DFT (LDA) predicts that the (11-20) surface of TaNbC (P3m1) (4.7 Å film) has a work function of 3.4 eV.
DFT-r2SCAN gives a (100)-oriented surface of ordered Ga0.5Al0.5 (C2/m, monoclinic) (14.2-Å-thick slab) a work function of 4.2 eV.
DFT-r2SCAN predicts that a (100)-oriented surface of MoNTa (P4/nmm, tetragonal) (6.2-Å-thick slab) has a work function of 3.8 eV.
DFT-PBEsol predicts that the (110) surface of V2N (I41/amd) (7.0 Å film) has a work function of 3.6 eV.
DFT-PBEsol predicts that a thin (001)-oriented layer of MoNi (thickness ≈ 11 Å, indexed as {001} in the underlying tetragonal cell, Nb substituted for the outermost Mo) has a work function of 4.2 eV.
Experiment gives CuO (tenorite, C2/c) a work function of 5.3 eV. DFT-PBEsol gives the (101) surface of CuO (P42/mmc) (5.0 Å film) a work function of 5.6 eV.
r2SCAN+rVV10 predicts that a (010)-oriented surface of O4TaTi (Cmmm, orthorhombic) (6.7-Å-thick slab) has a work function of 3.9 eV.
DFT-PBE predicts that a (100)-oriented surface of Mo3Nb2 (C2/m, monoclinic) (13.1-Å-thick slab) has a work function of 4.0 eV.
DFT-r2SCAN gives a (110)-oriented surface of δ-titanium(II) hydride (Fm-3m, cubic) (6.2-Å-thick slab) a work function of 3.0 eV.
DFT-PBE predicts that the (10-10) surface of NbSiC2 (P63mc) (11.0 Å film) has a work function of 3.4 eV.
DFT (LDA) gives a (0001)-oriented surface of MoRu3 (P6_3/mmc, hexagonal) (12.9-Å-thick slab) a work function of 5.0 eV.
DFT-r2SCAN gives a (11-20)-oriented surface of Nb2P3Ta (P-6m2, hexagonal) (10.0-Å-thick slab) a work function of 4.0 eV.
DFT-PBE predicts that a (100)-oriented surface of TaAs (tantalum monoarsenide) (I4_1md, tetragonal) (6.9-Å-thick slab) has a work function of 4.8 eV.
In the lab, In (tetragonal, I4/mmm) shows a work function of 4.12 eV. DFT-PBEsol gives a (100)-oriented surface of In (indium metal) (I4/mmm, tetragonal) (8.4-Å-thick slab) a work function of 3.9 eV.
DFT-PBE gives a sheet of WMoTe4 (Pm) (2 layers) a work function of 4.4 eV.
DFT-r2SCAN predicts that the (100) surface of Au3In (Pmmn) (4.7 Å film) has a work function of 4.6 eV.
DFT-PBE predicts that a (010)-oriented surface of HfPtSi2 (Pmn2_1, orthorhombic) (11.5-Å-thick slab) has a work function of 3.8 eV.
DFT-r2SCAN predicts that a (0001)-oriented surface of Fe3Sn (P6_3/mmc, hexagonal) (4.3-Å-thick slab) has a work function of 4.6 eV.
PBEsol+SOC predicts that a two-dimensional crystal of NbS2Te2W (remark: doubtful) has a work function of 5.5 eV.
DFT (LDA) gives the (100) surface of BaSi (Cmcm) (12.3 Å film) a work function of 3.1 eV.
DFT-PBEsol gives a thin (001)-oriented layer of SrSi2 (strontium disilicide) (~8 Å thick) a work function of 3.6 eV.
DFT (LDA) predicts that a thin (010)-oriented layer of TaW (roughly 12 Å in thickness, a {110} face of the cubic parent, outermost tantalum substituted with molybdenum) has a work function of 4.8 eV.
DFT-PBE predicts that the (11-20) surface of FePd (R-3m) (5.3 Å film) has a work function of 4.4 eV.
DFT-PBEsol predicts that a (11-20)-oriented surface of CPTiW (R3m, rhombohedral) (4.7-Å-thick slab) has a work function of 4.4 eV.
optB86b-vdW predicts that a sheet of NbWS4 (Cm) (1 layer) has a work function of 6.0 eV.
DFT-r2SCAN predicts that a (11-20)-oriented surface of CNZr2 (R-3m, rhombohedral) (8.2-Å-thick slab) has a work function of 2.8 eV.
WC predicts that a (11-20)-oriented surface of AlCu (R-3m, rhombohedral) (8.2-Å-thick slab) has a work function of 4.3 eV.
PBE+D3(BJ) gives a sheet of LaYTe6 (Amm2) (1 layer) a work function of 4.9 eV.
DFT-PBEsol gives a thin (001)-oriented layer of CoNiPt (~13 Å slab cut parallel to {0001} of the hexagonal parent structure, with Pd occupying the outermost Pt sites) a work function of 4.7 eV.
DFT-PBEsol predicts that a (100)-oriented surface of NTiZr (Cmmm, orthorhombic) (13.9-Å-thick slab) has a work function of 3.6 eV.
DFT-PBEsol gives a (10-10)-oriented surface of Al2Zn (P-3m1, trigonal) (7.3-Å-thick slab) a work function of 4.2 eV.
DFT-r2SCAN predicts that a (10-10)-oriented surface of Al2NbRu4Ti (R-3m, rhombohedral) (6.2-Å-thick slab) has a work function of 4.2 eV.